W on Hf's site in HfO2 (space group Pca21) (charge -3, spin 1/2, about C1 symmetry, nucleus: Hf with 7 O at 2.04 to 2.51 Å, 2.94 Å from the atom with the most spin) was studied in HSE (remark: hardly checked against measurements for such a metal; the electron may be partly the host's own; the isotropic part lacks core polarization), where its isotropic ¹⁷⁷Hf hyperfine coupling a equals -12.8 MHz and its axial ¹⁷⁷Hf hyperfine coupling b (A∥ = a + 2b) equals 0.77 MHz.